Computed values

A C atom (bonded to N and 3 C) of intact adsorbed Ta(NtBu)(NMe2)3 on hydroxylated α-Al2O3(0001), with 15.3 bridging OH per nm² (coverage 0.73 per nm²) was studied in r2SCAN ΔSCF on r2SCAN+rVV10 geometries (remark: not checked against measurements), where its core-level C 1s binding-energy shift (relative to C bonded to N and 3 C in gaseous Ta(NtBu)(NMe2)3) equals -0.95 eV, its initial-state part of the C 1s shift (relative to C bonded to N and 3 C in gaseous Ta(NtBu)(NMe2)3) equals -0.22 eV and its final-state (screening) part of the C 1s shift (relative to C bonded to N and 3 C in gaseous Ta(NtBu)(NMe2)3) equals -0.73 eV.
Within r2SCAN ΔSCF on r2SCAN+rVV10 geometries, a C atom (in C4H10Ga; bonded to 2 H, C and Ga; one of 2 alike) of the adsorbed product of the step GaEt3 → GaEt2* + Et* on bare TiN(100) (coverage 0.86 per nm²) (remark: not checked against measurements; the product may have lower forms) is found to have a core-level C 1s binding-energy shift (relative to C bonded to 2 H, C and Ga in gaseous GaEt3, after adding the adsorbate-free surface's work function) of -2.61 eV, an initial-state part of the C 1s shift (relative to C bonded to 2 H, C and Ga in gaseous GaEt3, after adding the adsorbate-free surface's work function) of -0.42 eV and a final-state (screening) part of the C 1s shift (relative to C bonded to 2 H, C and Ga in gaseous GaEt3, after adding the adsorbate-free surface's work function) of -2.19 eV.
Within RPBE ΔSCF on r2SCAN+rVV10 geometries, a C atom (bonded to 3 H and C; one of 2 alike) of intact adsorbed Et2S on clean Cu(111) (coverage 1.14 × 10¹⁴ cm⁻²) (remark: not checked against measurements; the hole is probably overscreened in this small cell) is found to have a core-level C 1s binding-energy shift (relative to C bonded to 3 H and C in gaseous Et2S, after adding the adsorbate-free surface's work function) of -0.56 eV.
Within PBEsol ΔSCF on r2SCAN+rVV10 geometries, a C atom (in C6H18HfN3; bonded to 3 H and N; one of 6 alike) of the adsorbed product of the step Hf(NMe2)4 → Hf(NMe2)3* + NMe2* on ZnO(101̄0) (wurtzite, clean surface) (coverage 0.75 × 10¹⁴ cm⁻²) (remark: not checked against measurements; the product may have lower forms) is found to have a core-level C 1s binding-energy shift (relative to C bonded to 3 H and N in gaseous Hf(NMe2)4, a mean over 8 such atoms) of -0.10 eV.
A C atom (bonded to 4 Si at 1.85 to 1.94 Å; 2.9 Å from the defect's centre; 0.7 Å into the 4H-SiC from the interface) at an O vacancy (charge 0; 2.2 Å into the amorphous SiO2 from the interface) in a stack of SiO₂ on (112̄0) 4H-SiC was studied in HSE06 ΔSCF (remark: atoms' shifts narrowly missed their lab check; one small model of the interface), where its core-level C 1s binding-energy shift (relative to the same atom without the defect) equals -0.01 eV.
Within HSE06 ΔSCF on r2SCAN+rVV10 geometries, a C atom (bonded to H and 2 C) of intact adsorbed acetylacetone (enol) on TiO₂(101) (anatase, clean surface) (coverage 0.86 × 10¹⁴ cm⁻²) (remark: not checked against measurements) is found to have a core-level C 1s binding-energy shift (relative to C bonded to H and 2 C in gaseous Hacac) of 0.36 eV.
Within r2SCAN ΔSCF on r2SCAN+rVV10 geometries, a C atom (bonded to 3 H and C; 2.6 Å above the adsorbate-free surface's top heavy atom) of intact adsorbed AlEt3 on beta-Si₃N₄ (0001) (clean surface) (coverage 0.67 × 10¹⁴ cm⁻²) (remark: not checked against measurements; the surface is metastable, as it has a lower form; at best metastable, as a reacted form is lower) is found to have a core-level C 1s binding-energy shift (relative to C bonded to 3 H and C in gaseous AlEt3) of 0.58 eV, an initial-state part of the C 1s shift (relative to C bonded to 3 H and C in gaseous AlEt3) of 1.65 eV and a final-state (screening) part of the C 1s shift (relative to C bonded to 3 H and C in gaseous AlEt3) of -1.07 eV.
A C atom (in C8H12Ir; bonded to H, 2 C and Ir; one of 4 alike) of the adsorbed product of the step O-H* + Ir(EtCp)(cod) → O-Ir(cod)* + EtCpH (cod = 1,5-cyclooctadiene) on (101) face of alpha-cristobalite SiO₂ carrying 4.9 hydroxyls per square nanometre as single silanols (coverage 0.61 × 10¹⁴ cm⁻²) was studied in r2SCAN ΔSCF on r2SCAN+rVV10 geometries (remark: not checked against measurements; the product may have lower forms), where its core-level C 1s binding-energy shift (relative to C bonded to H, 2 C and Ir in gaseous Ir(EtCp)(cod), C-C 1.42 to 1.44 Å, C-Ir 2.28 Å) equals -0.02 eV, its initial-state part of the C 1s shift (relative to C bonded to H, 2 C and Ir in gaseous Ir(EtCp)(cod), C-C 1.42 to 1.44 Å, C-Ir 2.28 Å) equals 0.30 eV and its final-state (screening) part of the C 1s shift (relative to C bonded to H, 2 C and Ir in gaseous Ir(EtCp)(cod), C-C 1.42 to 1.44 Å, C-Ir 2.28 Å) equals -0.32 eV.
A C atom (bonded to 3 H and N; one of 2 alike) of intact adsorbed SiH3(NMe2) on bare Mo(110) (coverage 0.89 per nm²) was studied in PBEsol ΔSCF on r2SCAN+rVV10 geometries (remark: not checked against measurements; at best metastable, as a reacted form is lower), where its core-level C 1s binding-energy shift (relative to C bonded to 3 H and N in gaseous SiH3(NMe2), after adding the adsorbate-free surface's work function) equals -1.38 eV.
A C atom (bonded to 3 H and N; one of 4 alike) of intact adsorbed Hf(NEtMe)4 on bare Al(111) (coverage 0.69 per nm²) was studied in RPBE ΔSCF on r2SCAN+rVV10 geometries (remark: not checked against measurements), where its core-level C 1s binding-energy shift (relative to C bonded to 3 H and N in gaseous Hf(NEtMe)4, a mean over 4 such atoms, after adding the adsorbate-free surface's work function) equals -0.98 eV.
Within PBEsol ΔSCF on r2SCAN geometries, the (Si_C + Sc_Si) complex in 4H-silicon carbide (4H polytype, charge +1, on the Si site with 4 C at 1.88 to 1.89 Å and the C site with 4 Si at 1.88 to 1.90 Å, atom: C with 3 Si at 1.83 to 1.84 Å and 1 Sc at 2.14 Å, 2.1 Å from the defect) (remark: such values missed their lab check) is found to have a core-level C 1s binding-energy shift (relative to the same site in the perfect crystal) of -0.49 eV and a core-level C 1s binding-energy shift (relative to the mean over C's sites in the perfect crystal) of -0.52 eV.
Within r2SCAN ΔSCF on r2SCAN+rVV10 geometries, a C atom (in C4H10AlO; bonded to 3 H and Al) of the adsorbed product of the step O-H* + AlMe2(OiPr) → O-AlMe(OiPr)* + CH4 on am-HfO₂ with a surface OH concentration of 6.7 per nm² (coverage 0.84 × 10¹⁴ cm⁻²) (remark: not checked against measurements; one small patch, and a learned potential made the glass; the product may have lower forms) is found to have a core-level C 1s binding-energy shift (relative to C bonded to 3 H and Al in gaseous AlMe2(OiPr)) of -1.40 eV, an initial-state part of the C 1s shift (relative to C bonded to 3 H and Al in gaseous AlMe2(OiPr)) of -0.49 eV and a final-state (screening) part of the C 1s shift (relative to C bonded to 3 H and Al in gaseous AlMe2(OiPr)) of -0.91 eV.
Within r2SCAN ΔSCF on r2SCAN+rVV10 geometries, a C atom (bonded to 3 H and C) of intact adsorbed acetic acid on pristine (0001) facet of hexagonal-phase La₂O₃ (coverage 0.83 × 10¹⁴ cm⁻²) (remark: not checked against measurements; at best metastable, as a reacted form is lower; a little less sure, as it converged slowly) is found to have a core-level C 1s binding-energy shift (relative to C bonded to 3 H and C in gaseous AcOH) of -2.25 eV and a final-state (screening) part of the C 1s shift (relative to C bonded to 3 H and C in gaseous AcOH) of -1.37 eV.
Within r2SCAN ΔSCF on r2SCAN+rVV10 geometries, a C atom (bonded to 3 H and C; one of 9 alike) of intact adsorbed Ta(NtBu)(NEt2)3 on clean Ru(0001) (coverage 0.63 × 10¹⁴ cm⁻²) (remark: not checked against measurements; a charge-transfer final state, so the main line may lie higher) is found to have a core-level C 1s binding-energy shift (relative to C bonded to 3 H and C in gaseous Ta(NtBu)(NEt2)3, a mean over 9 such atoms, after adding the adsorbate-free surface's work function) of 0.27 eV and a final-state (screening) part of the C 1s shift (relative to C bonded to 3 H and C in gaseous Ta(NtBu)(NEt2)3, a mean over 9 such atoms, after adding the adsorbate-free surface's work function) of -1.69 eV.
A C atom (bonded to N and 3 C) of intact adsorbed Ta(NtBu)(NEt2)3 on pristine C54 TiSi₂(001) (coverage 0.64 × 10¹⁴ cm⁻²) was studied in RPBE ΔSCF on r2SCAN+rVV10 geometries (remark: not checked against measurements; the thin slab distorts; the surface is metastable, as it has a lower form; partly dissociated, with a bond stretched by over 18%; at best metastable, as a reacted form is lower; a bond of the surface opens), where its core-level C 1s binding-energy shift (relative to C bonded to N and 3 C in gaseous Ta(NtBu)(NEt2)3, after adding the adsorbate-free surface's work function) equals -0.55 eV.
Within PBEsol ΔSCF on r2SCAN+rVV10 geometries, a C atom (in C9H17N2Zr; bonded to H, 2 C and Zr; one of 5 alike) of the adsorbed product of the step Ge-H* + ZrCp(NMe2)3 → Ge-Zr(C5H5)(NMe2)2* + HNMe2 on Ge(100)-(2×1), with one H on each dimer atom (coverage 0.78 per nm²) (remark: not checked against measurements; the product may have lower forms) is found to have a core-level C 1s binding-energy shift (relative to C bonded to H, 2 C and Zr in gaseous ZrCp(NMe2)3) of -0.23 eV.
A C atom (bonded to 3 H and Si; C-Si 1.85 Å; one of 2 alike) of intact adsorbed SiMe3(NMe2) on adsorbate-free Si(111) (2×2) surface with adatoms and rest atoms (coverage 0.65 × 10¹⁴ cm⁻²) was studied in HSE06 ΔSCF on r2SCAN+rVV10 geometries (remark: not checked against measurements; the real surface's full reconstruction is left out), where its core-level C 1s binding-energy shift (relative to C bonded to 3 H and Si in gaseous SiMe3(NMe2)) equals 0.07 eV.
Within PBEsol ΔSCF on r2SCAN+rVV10 geometries, a C atom (bonded to H and 2 N; C-N 1.32 to 1.34 Å) of intact adsorbed 1,2,4-triazole on clean Co(0001) (coverage 1.19 × 10¹⁴ cm⁻²) (remark: not checked against measurements; a charge-transfer final state, so the main line may lie higher) is found to have a core-level C 1s binding-energy shift (relative to C bonded to H and 2 N in gaseous triazole, 1.32 and 1.34 Å from its heavy neighbours, after adding the adsorbate-free surface's work function) of -1.38 eV.
Within r2SCAN ΔSCF on r2SCAN+rVV10 geometries, a C atom (bonded to 3 C and Ru; one of 2 alike) of intact adsorbed Ru(EtCp)2 on bare, unpassivated (101̄0) AlN (coverage 0.59 × 10¹⁴ cm⁻²) (remark: not checked against measurements; partly dissociated, with a bond stretched by over 18%) is found to have a core-level C 1s binding-energy shift (relative to C bonded to 3 C and Ru in gaseous Ru(EtCp)2) of -0.41 eV, an initial-state part of the C 1s shift (relative to C bonded to 3 C and Ru in gaseous Ru(EtCp)2) of 0.62 eV and a final-state (screening) part of the C 1s shift (relative to C bonded to 3 C and Ru in gaseous Ru(EtCp)2) of -1.03 eV.
A C atom (bonded to O and Co; C-O 1.14 Å, C-Co 1.76 Å; one of 5 alike) of intact adsorbed dicobalt hexacarbonyl tert-butylacetylene on bare amorphous InGaZnO4 (coverage 0.86 per nm²) was studied in PBEsol ΔSCF on r2SCAN+rVV10 geometries (remark: not checked against measurements; one small patch, and a learned potential made the glass; less sure, as electrons probably drifted into a level that the hole pulls down), where its core-level C 1s binding-energy shift (relative to C bonded to O and Co in gaseous CCTBA, a mean over 6 such atoms) equals -0.08 eV.
A C atom (bonded to O and Mo, and to N of the surface) of intact adsorbed Mo(CO)6 on bare, unpassivated (101̄0) GaN (coverage 1.01 × 10¹⁴ cm⁻²) was studied in r2SCAN ΔSCF on r2SCAN+rVV10 geometries (remark: not checked against measurements; less sure, as electrons probably drifted into a level that the hole pulls down), where its core-level C 1s binding-energy shift (relative to C bonded to O and Mo in gaseous hexacarbonylmolybdenum) equals -1.67 eV and its final-state (screening) part of the C 1s shift (relative to C bonded to O and Mo in gaseous hexacarbonylmolybdenum) equals -2.01 eV.
A C atom (bonded to N and 2 C; one of 2 alike) of intact adsorbed benzotriazole on pristine monoclinic ZrO₂(1̄11) (coverage 0.75 × 10¹⁴ cm⁻²) was studied in HSE06 ΔSCF on r2SCAN+rVV10 geometries (remark: not checked against measurements), where its core-level C 1s binding-energy shift (relative to C bonded to N and 2 C in gaseous benzotriazole, a mean over 2 such atoms) equals 0.32 eV.
Within RPBE ΔSCF on r2SCAN+rVV10 geometries, a C atom (bonded to H, 2 C and Ru, and to W of the surface) of intact adsorbed Ru(EtCp)2 on clean W(110) (coverage 0.88 × 10¹⁴ cm⁻²) (remark: not checked against measurements; partly dissociated, with a bond stretched by over 18%) is found to have a core-level C 1s binding-energy shift (relative to C bonded to H, 2 C and Ru in gaseous Ru(EtCp)2, 1.43, 1.43 and 2.18 Å from its heavy neighbours, after adding the adsorbate-free surface's work function) of -0.74 eV.